Simulation summary

Task: estimate the r2SCAN+rVV10 result for Sc₃AlO in P6₃/mmc.
Answer: volume 16.8 Å³/atom

Q: What does DFT-r2SCAN give for LaAcRu₄ in F4̄3m?
A: The volume is 19.7 Å³/atom.